## amorphous Ga-Zn oxide (Ga:Zn = 5:1), Ga atom (bonded to 5 O; 2.89 Å from the defect) at an O vacancy with one H 2.9 Å away (charge -1; as H on metal; the missing O was bonded to 3 Ga; the metals nearest to the vacant site are Ga at 1.6 Å, Ga at 1.6 Å, Ga at 2.1 Å, Ga at 3.4 Å and Ga at 3.4 Å)
HSE06 on r2SCAN geometries results
remark: such values missed their lab check; a learned potential made the glass; metals trap two of the electrons
gallium-71 quadrupolar coupling C_Q: -19.0 MHz

## amorphous Ga-Zn mixed oxide with a molar Ga-to-Zn ratio of 2:1, Ga atom (neighbours O at 1.83, 1.84, 1.85 and 1.88 Å; nearest metal Zn at 3.09 Å; 2.07 Å from the defect) at an O vacancy (charge +2; the missing O was bonded to 3 Ga; nearest metals Ga at 2.1 Å, Ga at 2.1 Å, Ga at 2.6 Å, Ga at 2.8 Å and Zn at 2.9 Å)
DFT-r2SCAN results
remark: such values missed their lab check; a learned potential made the glass
gallium-71 quadrupolar coupling C_Q: 16.5 MHz
quadrupolar asymmetry: 0.53

## Ga₂O₃ with an amorphous structure, Ga atom (bonded to 4 O at 1.83 to 1.90 Å), pristine structure from quench run 8
LAK on r2SCAN geometries results
remark: such values missed their lab check; a learned potential made the glass
gallium-71 quadrupolar coupling C_Q: 12.3 MHz

## amorphous In-Ga mixed oxide with a molar In-to-Ga ratio of 1:5, Ga atom (bonded to 4 O; 2.89 Å from the defect) at an O vacancy with one H 4.1 Å away (charge +1; as H on metal; the missing O was bonded to 3 Ga; the metals nearest to the vacant site are Ga at 2.2 Å, Ga at 2.6 Å, Ga at 2.9 Å, Ga at 3.1 Å and Ga at 3.1 Å)
LAK on r2SCAN geometries results
remark: such values missed their lab check; a learned potential made the glass
gallium-71 quadrupolar coupling C_Q: 14.7 MHz